compound  symmetry  system  method  remark  result
tetragonal Al2 Ga1 In1 N4  P4̄2m, No. 111  nitrogen-site silicon (Si_N), site fraction 1/16  PBE0@PBE  -  net spin moment of the cell 0.992 μB; largest spin moment on one atom 0.163 μB
tetragonal C1 Si3  P4̄m2, No. 115  silicon-site antimony (Sb_Si) (next to 4 Si), doped with 3.33% antimony  revTPSS  -  density of states within about 0.4 eV of the Fermi level 0.117 states/eV per atom
As1 P1  -  slab cut parallel to the (112̄0) plane, around 9 angstroms thick, outermost arsenic swapped out for antimony  r²SCAN  -  work function 4.46 eV
Br2 Ca1  -  neutral bromine vacancy (V_Br) in a sheet, supercell of 36 atoms  HSE  doubtful  electron affinity 2.79 eV